Computed values

zinc-blende ZnS (space group F-43m) by GW (G0W0 from PBE) => calculated lowest direct bandgap 3.315 eV [observed: band gap 3.8 eV (zincblende, direct)]
Br$_2$N$_2$TiZr (space group Pmm2, orthorhombic) by LDA => volume 18.5 Å^3/atom
IrCo4Ni2 (space group Cm) by LDA => minimum first-shell distance around Ir 2.480 Å, maximum distance from Ir to its first-shell neighbors 2.535 Å
Al2AsSb (space group R3m), +4.5% shear strain between [1-100] and [0001] by HSE06@PBE => calculated lowest direct bandgap 0.929 eV
CGeSiTa (space group R3m, rhombohedral) by PW91 => DOS at the Fermi level 0.432 states/eV per atom, average Fermi velocity 5.404 10⁵ m/s
In$_3$Pd$_2$ (space group C2/m, monoclinic), at 0.5 GPa by PET-OMat-S (machine-learned potential) => volume 20.3 Å^3/atom
Bi$_3$I$_3$Pt$_4$Tl$_2$, 2D sheet by r²SCAN => a 7.929 Å, cell parameter along the b axis 14.39 Å, mean nearest-neighbor separation 2.761 Å, vertical distance between the top and bottom atoms 3.435 Å
CdSnO2 (space group P4mm) by MS2 => calculated bandgap 0.62 eV
LaYSc2O6 (space group R32) by PBE (remark: doubtful: it includes the strain energy of another functional's geometry) => E$_f$ -3.46 eV/atom
AlGa$_3$In$_4$N$_8$ (space group P3m1, trigonal), -1.5% biaxial strain in the (11-20) plane, other dimensions held by PBEsol => E$_{strain}$ 7.376 meV/atom, mean in-plane normal stress in the tension-positive convention -5.962 GPa
WC-type hafnium nitride by PBE => D$_{calc}$ 13.18 g/cm3, mean nearest-neighbor separation 2.308 Å, a 3.101 Å, unit-cell edge length c 2.912 Å, min. NN distance for Hf 2.308 Å [observed: HfN (cubic, Fm-3m): density 13.84 g/cm³ (theoretical)]
AlAs$_3$In$_2$ (space group Imm2, orthorhombic) by PBE => volume 27.5 Å^3/atom